Simulation summary

At the r2SCAN+D3(BJ) level, the (0 1 0) surface plane of Ga-I (7.6 Å film) (remark: doubtful) shows a density of states within about 0.2 eV of the Fermi level of 0.381 states/eV per atom.

At the PBE+D3 level, a V_{Se}× center in a sheet of Al2SeS (36-atom cell, from the pure elements) (remark: doubtful: it includes the strain energy of another functional's geometry) shows a defect formation energy of 2.6 eV.

At the DFT-PBE level, a Bi_{Se} center (site 1 of 4) in PtSnS2Se2 in P3m1, #156 (1 in 12) (remark: doubtful: it includes the strain energy of another functional's geometry) shows a substitution energy of 1.0 eV.

At the DFT-PBEsol level, the (10-10) surface of K2Pb2Si2O7 in P-3 (14.9 Å film) shows an ionization energy of 4.7 eV.

At the DFT-PBE level, the (0 0 1) surface plane of iron titanium oxide Fe2TiO5 in Cmcm, #63 (15.2 Å film) (remark: not the ground state) shows a largest spin moment on one atom of 3.617 μB.

According to PBE+D3(BJ), NbAlN2Br2 in Pm, #6 (remark: doubtful) has a hole mass (harmonic mean over directions) of 0.513 m_e.

According to DFT-PBE, the (10-10) surface plane of RhCo intermetallic in P63/mmc, #194 (6.9 Å film) has a surface energy of 1.9 J/m2.

At the DFT-PBEsol level, ScIn3N4 in Pm-3m (remark: doubtful: it includes the strain energy of another functional's geometry) shows an energy of mixing from ScN and InN in the Fm-3m structure of 57.93 meV/atom.